Simulation summary

## HgZn2Be7Te10 (space group C2)
r²SCAN+rVV10 results
energy relative to competing phases: 23 meV atom⁻¹
cohesive energy (E_coh): 3.22 eV atom⁻¹

## ordered Ge1.5Si0.5Te3 (space group No. 148)
r²SCAN+rVV10 results
calculated VBM–CBM gap: 1.35 eV

## AlSb
strained cells' levels (r²SCAN, without spin-orbit coupling) results
deformation potential constant E1 for electrons: 2.3 eV

## TiSc2B4N (space group No. 166)
DFT-r2SCAN results
bulk modulus B: 219 GPa

## NiFe3 (space group No. 123)
G0W0@PBEsol results
G0W0/PBEsol hot-electron lifetime at 2 eV: 2.7 fs
electron inelastic mean free path at 2 eV (G0W0 on top of PBEsol): 0.9 nm
G0W0/PBEsol hot-hole lifetime at 2 eV: 2.5 fs
IMFP of majority-spin electrons relative to minority-spin electrons at 2 eV (single-shot GW, PBEsol orbitals): 21.5

## Tb2Fe3Al (space group P63/mmc)
DFT-r2SCAN results
G-modulus: 52 GPa
Young's modulus E: 129 GPa

## Bi8Te (space group No. 62), wavelength: 633, thickness: 10
r²SCAN+rVV10 results
smallest eigenvalue of the plasma frequency tensor: 0.43 eV
second-largest principal plasma energy ħω_p as a fraction of the largest: 0.88
633 nm reflectivity: 80 %
LSPR quality factor −ε′/ε″ (λ = 633 nm): 0.77
L*: 92
CIELAB a*: 0.00

## FeMn2B4 (space group No. 71)
DFT-r2SCAN results
highest magnetic moment on any atom: 2.50 μB
net magnetization: 1.49 T
modulus of the electron spin polarization P(EF): 14 %
energy of the lowest non-ferromagnetic order relative to the ferromagnetic state: 76 meV per magnetic atom

## ordered HgAs1.5P0.5 (space group No. 4), temperature: 300
Boltzmann equation in r²SCAN results
average κL at 300 K (BTE, r2SCAN): 0.73 W m-1 K-1
lattice contribution to the thermal conductivity along the least conducting axis at 300 K, calculated by solving the BTE with the r²SCAN functional: 0.57 W m-1 K-1
ratio of maximum to minimum directional lattice thermal conductivity at 300 K from the Boltzmann transport equation with the r2SCAN functional: 1.63
average frequency-normalised phonon linewidth at 300 K (Boltzmann transport, r2SCAN): 2.99 %
r2SCAN BTE coherent share of κ_lat at 300 K: 8.59 %

## Re2Mo4PbSe2S6 (space group No. 2)
DFT-r2SCAN results
mass density: 7.40 g/cm^3
energy relative to competing phases: 15 meV atom⁻¹
cohesive energy (E_coh): 4.96 eV atom⁻¹

## ScAl3Se6 (space group P-31c)
DFT-r2SCAN results
G-modulus: 11 GPa
Young's modulus E: 27 GPa

## Al2BeSiP4 (space group No. 82)
DFT-r2SCAN results
E_form: -0.58 eV atom⁻¹

## Nb4Zr2Hf2AgBa4Rb3O24 (space group No. 35)
DFT-r2SCAN results
E_form: -3.10 eV atom⁻¹

## L12 SnNi3 (space group No. 221)
DFT-PBEsol results
magnetic moment: 0.00 μ_B/atom

## BiMg2GaO6 (space group R3)
DFT-r2SCAN results
E_form: -2.05 eV atom⁻¹

## ordered In0.25Ga0.75S (space group No. 11), temperature: 300
Boltzmann equation in the hybrid HSE06 results
remark: relaxed again to an a axis 9% longer than its try's
orientationally averaged κph at T = 300 K from the BTE with HSE06 force constants: 7.15 W m-1 K-1
lattice thermal conductivity along the least conductive direction at 300 K (BTE, HSE06): 1.83 W m-1 K-1
ratio of largest to smallest principal lattice thermal conductivity at 300 K from the phonon Boltzmann equation at the HSE06 level: 8.77
average phonon linewidth-to-frequency ratio at 300 K from the Boltzmann transport equation with HSE06: 0.80 %
relative weight of the Wigner coherence term in κ_lat at 300 K (BTE with the HSE06 hybrid functional): 2.00 %

## Mo8Cr3N12 (space group No. 162)
DFT-r2SCAN results
E_form: -0.52 eV atom⁻¹

## BiTmO3 (space group No. 161)
DFT-HSE06 results
remark: 4f levels left out
calculated VBM–CBM gap: 4.44 eV

## chalcocyanite (CuSO4)
r²SCAN+U results
magnetic moment: 0.00 μ_B/atom

## YSi9O2 (space group P-3m1)
DFT-r2SCAN results
E_form: -0.97 eV atom⁻¹

## InPt2Hf2Sb (space group No. 122)
DFT-r2SCAN results
V/N: 21.3 Å³/atom

## AlBe4AsSe4 (space group No. 160)
DFT-r2SCAN results
magnetic moment: 0.00 μ_B/atom

## Ga3Cu2Dy (space group No. 191)
DFT-r2SCAN results
remark: 4f moments left out
magnetic moment: 0.00 μ_B/atom

## YMnFeO5 (space group Pbam)
r²SCAN+U results
E_form: -2.55 eV atom⁻¹